DFT results

monoclinic WSTe (Pm), (001) plane strained biaxially by +1%; rev-vdW-DF2; strain energy: 2.607 meV per atom; average in-plane stress (tensile positive): 1.958 GPa
monoclinic RuNiSi2 (P2_1), (100) plane strained biaxially by -0.8%; PET-OMat-S (machine-learned potential); strain energy: 1.501 meV per atom; average in-plane stress (tensile positive): -2.569 GPa
orthorhombic HfTiN (Cmmm), (100) plane strained biaxially by -3%; PET-MAD-S 1.6 (machine-learned potential); strain energy: 37.58 meV per atom; average in-plane stress (tensile positive): -15.32 GPa
wurtzite CuCl, uniaxial strain ε = +1.6% along [1-100]; PET-OMAD-S+D3(BJ) (machine-learned potential); strain energy: 0.193 meV per atom; uniaxial stress σ (positive in tension): 0.235 GPa
B-α CsSnI3, uniaxial strain ε = -1.2% along [111]; WC; strain energy: 0.251 meV per atom; uniaxial stress σ (positive in tension): -0.139 GPa
trigonal Ge15Si (P3m1), (0001) plane strained biaxially by -2.4%; GFN1-xTB (tight binding); strain energy: 12.93 meV per atom; average in-plane stress (tensile positive): -3.676 GPa
trigonal InAlN2 (P3m1), (11-20) plane strained biaxially by -1%; PET-OMat-S (machine-learned potential); strain energy: 2.544 meV per atom; average in-plane stress (tensile positive): -3.072 GPa
trigonal Ga4TeSe2S (P3m1), (0001) plane strained biaxially by -3.6%; RPBE+D3; strain energy: 23.67 meV per atom; average in-plane stress (tensile positive): -4.225 GPa
hexagonal InGaSSe (P-6m2), uniaxial strain ε = -1% along [0001]; LDA; strain energy: 0.420 meV per atom; uniaxial stress σ (positive in tension): -0.404 GPa
A-type La2O3, uniaxial strain ε = +3% along [11-20]; PBE; strain energy: 4.002 meV per atom; uniaxial stress σ (positive in tension): 2.557 GPa
cubic KTaO3 (Pm-3m), (001) plane strained biaxially by -2%; PBE; strain energy: 16.76 meV per atom; average in-plane stress (tensile positive): -10.46 GPa
rhombohedral Ti4HfCN4 (R3m), uniaxial strain ε = +2% along [11-20]; GFN1-xTB (tight binding); strain energy: 3.427 meV per atom; uniaxial stress σ (positive in tension): 5.227 GPa
hexagonal TiO2 (P6_222), (11-20) plane strained biaxially by -1.5%; SevenNet-0 (machine-learned potential); strain energy: 1.981 meV per atom; average in-plane stress (tensile positive): -1.061 GPa
tetragonal Fe6PtNi (P4/mmm), uniaxial strain ∥ [100]: -1.5%, transverse dimensions constant; EAM (force field); strain energy: 2.835 meV per atom; uniaxial stress σ (positive in tension): -5.349 GPa
PbZrO3 (P4mm), -0.75% biaxial strain in the (001) plane; LDA; strain energy: 1.155 meV per atom; average in-plane stress (tensile positive): -1.673 GPa
tetragonal Cd2SeTe (P-4m2), (001) plane strained biaxially by +3%; optB88-vdW; strain energy: 5.989 meV per atom; average in-plane stress (tensile positive): 0.948 GPa